compound  theory  remark  calculated Tauc gap [eV]  refractive index at 633 nm
a-(HfO$_2$)$_{0.883}$(Al$_2$O$_3$)$_{0.117}$  r2SCAN with HSE06's shift  a learned potential made the glass  5.567  2.021